According to r2SCAN+rVV10, a surface Ru atom (bonded to H and 9 Ru; 1.2 Å below the adsorbate-free surface's top heavy atom; one of 2 alike) beside intact adsorbed SiMe2(NMe2)2 on (2×2)-O/Ru(0001) (0.25 ML, hcp hollow) (adsorbed at an areal density of 0.99/nm²) has a bond length Ru-H of 1.94 Å, a shortest bond length Ru-Ru of 2.56 Å and a longest bond length Ru-Ru of 2.71 Å.
At the r2SCAN+rVV10 level, a surface Ru atom (bonded to H, 6 Al and 4 Ru, and to C of the adsorbate; 0.1 Å above the adsorbate-free surface's top heavy atom) beside reacted SiMe3Cl (split into C2H6Si (on Ru), CH3 (on Ru) and Cl (on Al and Ru)) on bare RuAl(110) (coverage 1.00 per nm²) (remark: other products may be lower) shows a bond length Ru-H of 1.84 Å, a shortest bond length Ru-Al of 2.56 Å, a longest bond length Ru-Al of 2.65 Å, a shortest bond length Ru-Ru of 2.81 Å, a longest bond length Ru-Ru of 3.14 Å and a bond length Ru-C (to the adsorbate) of 2.35 Å.